{"compound": "CO on Ru(10-15)", "system": "1.35 nm² cell", "method": "optB88-vdW//rev-vdW-DF2", "remark": "the surface itself rearranges; a forced packing, past saturation", "coverage-averaged adsorption energy at 18.5/nm², per adsorbate, negative when stable [eV]": -1.07}